When a sheet of InGaSSe is calculated with BLYP (remark: doubtful), the ionization potential (IP) is 5.65 eV.
When a two-dimensional structure of ordered Sn₀.₅Ge₀.₅Bi₂Te₄ is calculated with optB88-vdW (remark: doubtful), the ionization potential (IP) is 5.34 eV.
When a two-dimensional structure of ordered Bi₂S₁.₅Te₁.₅ is calculated with PBEsol (remark: doubtful), the ionization potential (IP) is 5.36 eV.
When a two-dimensional structure of GeBi₂Se₄ is calculated with LDA (remark: doubtful), the ionization potential (IP) is 4.99 eV.
We ran HSE06 on a two-dimensional structure of hafnium diselenide (HfSe₂) (+1% biaxial strain in its plane) and found that its ionization potential (IP) is 6.07 eV.
When a two-dimensional structure of hafnium disulfide (HfS₂) is calculated with PBEsol, the ionization potential (IP) is 6.31 eV.
When a sheet of YAsSe2Te is calculated with PBE (remark: doubtful), the ionization potential (IP) is 6.61 eV.
When a two-dimensional structure of Bi₃SbTe₆ (+1% uniaxial strain along a shortest lattice vector) is calculated with r2SCAN (remark: doubtful), the ionization potential (IP) is 5.51 eV.